First-principles data

crystal  symmetry  functional  result
NaTl2In3Cl6  C2/m  r2SCAN+rVV10  distance between the nearest sodium and chlorine atoms 2.70 Å; distance between the nearest indium and chlorine atoms 2.91 Å; distance between the nearest thallium and chlorine atoms 2.99 Å
HfGeSi  Cmcm  DFT-r2SCAN  closest Ge–Ge contact distance 2.56 Å; closest Si–Si contact distance 2.62 Å; distance between the nearest hafnium and germanium atoms 2.72 Å